Simulation summary

r2SCAN+rVV10 run on Hg3ZnS4 [P-43m] finished: vibrational free energy (50 K) = 28 meV/atom, vibrational free energy (100 K) = 21 meV/atom, vibrational free energy (200 K) = -6 meV/atom, vibrational free energy (298 K) = -43 meV/atom, vibrational free energy (600 K) = -200 meV/atom, vibrational free energy (1000 K) = -466 meV/atom
r2SCAN run on tetragonal lithium indium oxide [I4_1/amd] finished: vibrational free energy (50 K) = 57 meV/atom, vibrational free energy (100 K) = 56 meV/atom, vibrational free energy (200 K) = 46 meV/atom, vibrational free energy (298 K) = 28 meV/atom, vibrational free energy (600 K) = -65 meV/atom, vibrational free energy (1000 K) = -245 meV/atom
r2SCAN run on rhombohedral bismuth scandate [R3c] finished: vibrational free energy (50 K) = 56 meV/atom, vibrational free energy (100 K) = 53 meV/atom, vibrational free energy (200 K) = 42 meV/atom, vibrational free energy (298 K) = 22 meV/atom, vibrational free energy (600 K) = -78 meV/atom, vibrational free energy (1000 K) = -267 meV/atom
r2SCAN run on Na2Sb2(C2O4)F6 [C2/c] finished: vibrational free energy (50 K) = 72 meV/atom, vibrational free energy (100 K) = 69 meV/atom, vibrational free energy (200 K) = 56 meV/atom, vibrational free energy (298 K) = 34 meV/atom, vibrational free energy (600 K) = -67 meV/atom, vibrational free energy (1000 K) = -255 meV/atom
r2SCAN run on trigonal CoH6LiRb2 [P-3m1] finished: vibrational free energy (50 K) = 133 meV/atom, vibrational free energy (100 K) = 130 meV/atom, vibrational free energy (200 K) = 120 meV/atom, vibrational free energy (298 K) = 105 meV/atom, vibrational free energy (600 K) = 34 meV/atom, vibrational free energy (1000 K) = -105 meV/atom
r2SCAN+rVV10 run on monoclinic Ag5Cl12In2 [C2/m] finished: vibrational free energy (50 K) = 24 meV/atom, vibrational free energy (100 K) = 17 meV/atom, vibrational free energy (200 K) = -9 meV/atom, vibrational free energy (298 K) = -46 meV/atom, vibrational free energy (600 K) = -204 meV/atom, vibrational free energy (1000 K) = -472 meV/atom
r2SCAN run on tetragonal barium squarate [I4/mcm] finished: vibrational free energy (50 K) = 115 meV/atom, vibrational free energy (100 K) = 113 meV/atom, vibrational free energy (200 K) = 104 meV/atom, vibrational free energy (298 K) = 89 meV/atom, vibrational free energy (600 K) = 13 meV/atom, vibrational free energy (1000 K) = -134 meV/atom
r2SCAN+U run on perovskite dysprosium manganite finished: vibrational free energy (50 K) = 62 meV/atom, vibrational free energy (100 K) = 61 meV/atom, vibrational free energy (200 K) = 52 meV/atom, vibrational free energy (298 K) = 35 meV/atom, vibrational free energy (600 K) = -53 meV/atom, vibrational free energy (1000 K) = -227 meV/atom
r2SCAN+rVV10 run on orthorhombic lead(II) oxide [Pmn2_1] finished: vibrational free energy (50 K) = 37 meV/atom, vibrational free energy (100 K) = 31 meV/atom, vibrational free energy (200 K) = 10 meV/atom, vibrational free energy (298 K) = -22 meV/atom, vibrational free energy (600 K) = -159 meV/atom, vibrational free energy (1000 K) = -399 meV/atom
r2SCAN run on tetragonal B2S2Se [I4_1md] finished: vibrational free energy (50 K) = 75 meV/atom, vibrational free energy (100 K) = 74 meV/atom, vibrational free energy (200 K) = 66 meV/atom, vibrational free energy (298 K) = 51 meV/atom, vibrational free energy (600 K) = -28 meV/atom, vibrational free energy (1000 K) = -187 meV/atom
r2SCAN run on high-pressure cubic palladium(II) fluoride finished: vibrational free energy (50 K) = 45 meV/atom, vibrational free energy (100 K) = 43 meV/atom, vibrational free energy (200 K) = 30 meV/atom, vibrational free energy (298 K) = 8 meV/atom, vibrational free energy (600 K) = -101 meV/atom, vibrational free energy (1000 K) = -303 meV/atom
r2SCAN run on Sr6Ge5N2 [Pmmn] finished: vibrational free energy (50 K) = 31 meV/atom, vibrational free energy (100 K) = 26 meV/atom, vibrational free energy (200 K) = 5 meV/atom, vibrational free energy (298 K) = -27 meV/atom, vibrational free energy (600 K) = -167 meV/atom, vibrational free energy (1000 K) = -412 meV/atom